{"compound": "HZO", "space_group": "Pc, monoclinic", "system": "aluminum substituting for zirconium neighboring nitrogen substituting for oxygen (Al(Zr)–N(O)), polar orthorhombic phase, Hf and Zr in alternate (001) planes, charge +3, spin 1/2, on the O site with 1 Hf and 2 Zr at a mean 2.11 Å, about C1 symmetry, nucleus: Al with 4 O at 1.79 to 1.90 Å, 1 N at 1.94 Å, 1 Hf at 2.92 Å and 1 Zr at 2.92 Å, part of the defect, 1.94 Å from the atom with the most spin", "method": "r²SCAN on HSE06 geometries", "remark": "the isotropic part lacks core polarization", "isotropic ²⁷Al hyperfine coupling a [MHz]": 29.7, "axial ²⁷Al hyperfine coupling b (A∥ = a + 2b) [MHz]": 4.96}
{"compound": "a single Os adatom on TiN(111), with a full layer of O in the places of the next N", "method": "transition-state theory on rev-vdW-DF2 with r²SCAN+rVV10's prefactor", "remark": "the same calculation in r2SCAN+rVV10 missed its lab check on barriers; the adatom is metastable, as it's lower once it enters or rearranges the surface; an idealized termination", "rate per path of hopping in the easiest direction (25 °C) [s⁻¹]": 0.0023, "rate per path of hopping in the easiest direction (100 °C) [s⁻¹]": 2.8, "rate per path of hopping in the easiest direction (250 °C) [s⁻¹]": 9300, "rate per path of hopping in the easiest direction (400 °C) [s⁻¹]": 840000}